crystal, system, functional, remark, result
gaseous TePh2, name: diphenyltellurium, ωB97M-V without VV10//ωB97X-D3(BJ), -, dipole moment 1.36 D
gaseous Hf(C7H13N2)2(NEt2)2 (C7H13N2 has SMILES CN=C(C)C=C(C)[N-]C), "from the crystal with space group P21/c, 4 formula units per primitive cell, hypothetical packing copied from the Zr analogue", rev-vdW-DF2, -, dipole moment 2.27 D; mean Hf-N bond length 2.201 Å
gaseous MgCp(CF3), name: (cyclopentadienyl)(trifluoromethyl)magnesium, ωB97M-V without VV10//ωB97X-D3(BJ), -, dipole moment 4.15 D
"gaseous Hg2I4, the dimer of HgI2", corresponding to the crystal of space group P42/nmc with a primitive cell of 8 formula units, rev-vdW-DF2, -, dipole moment 0.00 D; lowest harmonic wavenumber 7 cm-1
gaseous MoH(OSi(OSiH3)3)(MeCp)(CO)(NO), -, ωB97X-D3(BJ), -, dipole moment 5.42 D
gaseous Cr(C10H15N)(CO)3 (C10H15N has SMILES CC(c1ccccc1)N(C)C), corresponding to the crystal of space group P212121 with a primitive cell of 4 formula units, rev-vdW-DF2, -, dipole moment 6.19 D; lowest harmonic wavenumber 21 cm-1; mean Cr-C bond length 2.084 Å
gaseous La(NH2)(OiPr)2, name: amidodiisopropoxolanthanum, ωB97M-V without VV10//ωB97X-D3(BJ), -, dipole moment 2.22 D
gaseous Pt(SiCl2CH3)(CH3)(CO)2, -, ωB97X-D3(BJ), -, dipole moment 4.10 D
gaseous WBr4I, -, ωB97X-D3(BJ), -, dipole moment 0.08 D
gaseous Ta(CH3)2(PH2)Cl2, -, ωB97X-D3(BJ), -, dipole moment 2.04 D
gaseous Cu(SiCl3)(dmap), dmap: 1-dimethylamino-2-propoxide, ωB97X-D3(BJ), -, dipole moment 6.41 D
gaseous Hf(Si(OSiH3)3)Cl3, -, ωB97X-D3(BJ), -, dipole moment 3.69 D
gaseous Rh(C2H5)(MeCp)I, -, ωB97X-D3(BJ), -, dipole moment 5.81 D
gaseous TiPh(OMe)3, name: trimethoxo(phenyl)titanium, ωB97M-V without VV10//ωB97X-D3(BJ), -, dipole moment 1.89 D
gaseous HfH2F2, -, ωB97X-D3(BJ), -, dipole moment 0.32 D
gaseous CoCp(NCMe), name: (acetonitrile)(cyclopentadienyl)cobalt, ωB97M-V without VV10//ωB97X-D3(BJ), a ground state's spin is unsure, dipole moment 3.01 D
gaseous Hf(CH3O)3(PH2), -, ωB97X-D3(BJ), -, dipole moment 3.76 D
gaseous V(NMe2)4, corresponding to the crystal of space group P-1 with a primitive cell of 4 formula units, rev-vdW-DF2, -, dipole moment 0.00 D
gaseous W(OH)4Cl2, -, ωB97X-D3(BJ), -, dipole moment 2.27 D
gaseous RhH(MeCp)(CH3), -, ωB97X-D3(BJ), -, dipole moment 2.37 D
gaseous Ti(CH3O)(CH3)Cl2, -, ωB97X-D3(BJ), -, dipole moment 3.55 D
gaseous TiH4, -, ωB97X-D3(BJ), -, dipole moment 0.00 D
gaseous TeMe(NHtBu), name: (tert-butylamido)(methyl)tellurium, ωB97M-V without VV10//ωB97X-D3(BJ), -, dipole moment 0.65 D